At the PBE0-D3(BJ)//ωB97X-D3(BJ) level, the gas-phase dissociative ionization e⁻ + Si(OH)(OEt) → Si(OEt) + OH⁺ + 2 e⁻ (remark: not checked against measurements) shows a reaction threshold energy from thermochemistry at 0 K of 18.08 eV.

At the ωB97M-V//ωB97X-D3(BJ) level, the gas-phase ion-pair formation e⁻ + THF → C4H7O⁺ (SMILES [CH]1CCCO1) + H⁻ + e⁻ (parent molecule: tetrahydrofuran) (remark: not checked against measurements) shows a reaction threshold energy from thermochemistry at 0 K of 9.28 eV.